Simulation summary

formula & case & method & remark & ⁶⁷Zn quadrupolar coupling constant C_Q [MHz] \\
\hline
InGaZnO$_4$ (amorphous, quench rate = 270 K/ps) & Zn atom (bonded to 4 O; to 5 O without the defect; 2.23 Å from the defect) at an O vacancy holding one H (charge +1; as H on metal; the missing O was bonded to 2 In, 1 Ga and 1 Zn; nearest metals Ga at 1.8 Å, Zn at 2.2 Å, In at 2.6 Å, In at 2.8 Å and Ga at 3.3 Å) & LAK on r2SCAN geometries & such values missed their lab check; a learned potential made the glass & 25.4 \\